DFT results

- Sc:HfO2 in the antipolar Pbca phase, 6.25 cation% Sc, with compensating V_O on 1.56% of O sites, film constrained in plane to the (001) net of the polar phase, biaxially strained by +2%, own lowest-energy orientation, alloy modeled by one Hf30Sc2O63 SQS: r2SCAN+rVV10 (remark: not checked against measurements) shortest edge of the pseudocubic cell 4.922 Å, middle edge of the pseudocubic cell 5.119 Å, longest edge of the pseudocubic cell 5.329 Å
- Ni2Al3 in P-3m1, Ti on Al's site, the lowest of the inequivalent sites, rich limits set by the pure elements or spontaneous vacancies, ignoring other compounds: r2SCAN (remark: not checked against measurements) solution energy (Ni-rich, Ti from bulk Ti) -0.37 eV, solution energy (Al-rich, Ti from bulk Ti) 0.70 eV
- InAl3P4 in #215, Sr_Al, alloy with an ordered atomic arrangement: r2SCAN with HSE06 band edges (remark: such peaks were too low in GaN; this method missed its lab check on levels) emission peak if radiative (electron capture at charge 0) 1.36 eV
- (V_O + Cl) near the interface of cation-terminated In0.5Ga0.5As(001) with overlying Al2O3, 0.1 Å beneath interface 1 in In0.5Ga0.5As, upper cation-terminated (001) In0.5Ga0.5As–Al2O3 interface: HSE06 (remark: one site in one model; a metastable level; includes a wider rearrangement of the stack; its depth differs with its charge; this method missed its lab check) transition level above valence band of In0.5Ga0.5As (0/-1) 0.10 eV
- BP in F-43m, Ge on P's site at the P core of the 30° Shockley partial, Burgers vector 1/6⟨112⟩, line along ⟨110⟩, glide plane (111), core structure: glide set, with its core atoms paired along the line, one defect per 12.8 Å of line: r2SCAN distance from Ge to its nearest atom (in the bulk, charge -1) 2.04 Å, Löwdin charge of Ge (in the bulk, charge -1) 0.44 e
- 4H-carborundum, H_i-Ti_Si complex, at the k site of the Si sublattice, magnetization 1 μB (charge state 0) and 0 μB (charge state -1), metastable geometry in charge state 0: HISS (remark: one charge is never the lowest (negative U); a lower electronic state was found; such values missed their lab check) vertical photoionization energy (electron release from charge -1) 3.24 eV, vertical emission energy if radiative (hole capture at charge -1) 0.44 eV
- surface reaction SiCH3* → CH3* + Si* on the Si-terminated Mo5Si3(110) surface: harmonic transition-state theory on RPBE//rev-vdW-DF2 (remark: a much lower path may exist) log10 of the forward rate constant in s⁻¹ (200 °C) -4.5, log10 of the forward rate constant in s⁻¹ (300 °C) -1.6, log10 of the forward rate constant in s⁻¹ (400 °C) 0.5, log10 of the backward rate constant in s⁻¹ (300 °C, per site at unit coverages) 5.2
- Pt2Al3 in P-3m1, free-standing 2.08 nm thick (0001) film, 20 atomic layers, both faces Al-terminated and cut 0.97 Å above the next Pt layer: r2SCAN relaxed interlayer spacing (layers 1 and 2 from the top) 0.827 Å, relaxed interlayer spacing (layers 2 and 3 from the top) 0.804 Å, relaxed interlayer spacing (layers 3 and 4 from the top) 0.992 Å